Simulation summary

Q: What does DFT (PBEsol) give for Ge1 Si1 V1 Zr1 (Pm)?
A: The energy of formation is -0.54 eV/atom.

Q: What does PET-OMat-S (machine-learned potential) give for a sheet of TaSnSe4?
A: The energy of formation is -0.56 eV/atom.

Q: What does DFT (PBEsol) give for intermetallic RuNiCuAl3 (P4mm)?
A: The energy of formation is -0.55 eV/atom.

Task: estimate the DFT (PBE) result for Pt2InAs (platinum indium arsenide) (Pmn21) (remark: doubtful: it includes the strain energy of another functional's geometry).
Answer: energy of formation -0.36 eV/atom

Q: What does DFT-LDA give for B3 In1 Sb4 (R3m)?
A: The energy of formation is 0.40 eV/atom.

Q: What does DFT (PBE) give for intermetallic TiAl (R-3m)?
A: The energy of formation is -0.19 eV/atom.
In experiments on TiAl (P4/mmm), the formation enthalpy is -72.8 kJ/mol (298 K).

Task: estimate the DFT-LDA result for N4 Si2 Zr1 (Pm) (remark: doubtful: it includes the strain energy of another functional's geometry).
Answer: energy of formation -1.34 eV/atom

Q: What does DFT (PBE) give for Li2CdNb2O7 (lithium cadmium niobium oxide) (I4/mmm)?
A: The energy of formation is -2.26 eV/atom.